formula, space group, case, method, remark, ionization energy [eV]
(110) MgScSe4Y surface, Imma, "terminated by half a layer of Mg, with Se beneath, from the bulk band edges", r2SCAN+rVV10, -, 5.74
(101) AgGaSSe surface, I2_12_12_1, "Ag-terminated, with S beneath, from the bulk band edges", hybrid DFT (HSE06), -, 6.08
(10-12) ordered CdTe0.5Se0.5 surface, P3m1, "terminated by half a layer of Se, with Cd beneath, from the bulk band edges", r2SCAN+rVV10, -, 6.20
Ba2TmInSe5, Cmc21, "(100) surface, ending in half a plane of Ba2TmInSe5 over Ba2TmInSe5, from the bulk band edges", r2SCAN+rVV10, 4f levels left out, 5.03